- ZnBeTe2 (Pmn21), electrons: r²SCAN + spin-orbit coupling Seebeck coefficient (1e+18 cm⁻³ doping, 900 K) -716 uV/K, Seebeck coefficient (1e+19 cm⁻³ doping, 900 K) -518 uV/K, Seebeck coefficient (1e+20 cm⁻³ doping, 900 K) -322 uV/K, Seebeck coefficient (1e+21 cm⁻³ doping, 900 K) -141 uV/K
- Ba3S6ScY (R-3c, no. 167), conduction electrons: HSE06 + spin-orbit coupling Seebeck coefficient (1e+18 cm⁻³ doping, 900 K) -721 uV/K, Seebeck coefficient (1e+19 cm⁻³ doping, 900 K) -522 uV/K, Seebeck coefficient (1e+20 cm⁻³ doping, 900 K) -323 uV/K, Seebeck coefficient (1e+21 cm⁻³ doping, 900 K) -112 uV/K
- LiO8W2Y (P2/c, no. 13), p-type carriers: HSE06 + spin-orbit coupling Seebeck coefficient (1e+18 cm⁻³ doping, 900 K) 819 uV/K, Seebeck coefficient (1e+19 cm⁻³ doping, 900 K) 621 uV/K, Seebeck coefficient (1e+20 cm⁻³ doping, 900 K) 423 uV/K, Seebeck coefficient (1e+21 cm⁻³ doping, 900 K) 230 uV/K
- Sr8CaP6 (R-3), electrons: HSE06 + spin-orbit coupling Seebeck coefficient (1e+18 cm⁻³ doping, 900 K) -592 uV/K, Seebeck coefficient (1e+19 cm⁻³ doping, 900 K) -396 uV/K, Seebeck coefficient (1e+20 cm⁻³ doping, 900 K) -207 uV/K, Seebeck coefficient (1e+21 cm⁻³ doping, 900 K) -67 uV/K